Computed values

clean Co(0001), surface Co atom (bonded to 9 Co, and to Hf of the adsorbate; 0.1 Å below the adsorbate-free surface's top heavy atom) beside the adsorbed product of the step HfCl4 → HfCl3* + Cl*, adsorption density 1.19 nm⁻² / RPBE ΔSCF on r²SCAN+rVV10 geometries (remark: its lab check passed, but had no case like this; its calibration, in a metal, may not carry over; the product may have lower forms; about the mean of a spin-split line) / core-level Co 2p3/2 binding energy (from the Fermi level, calibrated to one measured line): 778.38 eV
clean CoSi2(111) with the surface stacking sequence Si/Co/Si, surface Co atom (bonded to 7 Si, and to C of the adsorbate; 0.5 Å below the adsorbate-free surface's top heavy atom) beside reacted hexafluorobutadiene (split into C4F5 (on Co and Si) and F (on Si)), adsorption density 0.91 nm⁻² / r²SCAN ΔSCF on r²SCAN+rVV10 geometries (remark: its lab check passed, but had no case like this; its calibration, in a metal, may not carry over; other products may be lower) / core-level Co 2p3/2 binding energy (from the Fermi level, calibrated to one measured line): 778.65 eV